Calculated properties

Formula, Symmetry, System, Method, Result
SrRh3Sn2, P6mm, -, PET-OMat-S (machine-learned potential), lowest optical phonon at the zone centre (negative if imaginary) 78.58 cm⁻¹
ordered In0.5Sc0.5N, I-42d, using the InGaN2 cell parameters, r²SCAN, mean distance to the nearest neighbour 2.041 Å; mean distance from the Sc site to its 4 nearest neighbours 2.025 Å